Calculated properties

optB88-vdW run on Hf4SiC5 (space group R3m) finished: electronic density of states near the Fermi level (within about 0.2 eV) = 0.505 states/eV per atom
LDA run on YGa3 (space group Pm-3m) finished: electronic density of states near the Fermi level (within about 0.2 eV) = 0.380 states/eV per atom, Fermi-surface average of vF = 7.989 10⁵ m/s